First-principles data

[rev-vdW-DF2 on r2SCAN+rVV10 geometries] one Pb atom on free-standing monolayer 1T-TiS2 with one S vacancy in the upper face (remark: not checked against measurements; assumes that the spin changes freely): crossing barrier from the upper face to the lower face, with the landed adatom as initial state = 3.59 eV, bottom-to-top penetration barrier (E_b) from the as-landed adsorbed state = 3.40 eV
[RPBE on r2SCAN+rVV10 geometries] one Ca atom on a substrate-free 1T-HfS2 single layer with an isolated S vacancy in the upper atomic plane of S (remark: not checked against measurements; assumes that the spin changes freely): crossing barrier from the upper face to the lower face, with the landed adatom as initial state = 2.71 eV, bottom-to-top penetration barrier (E_b) from the as-landed adsorbed state = 2.46 eV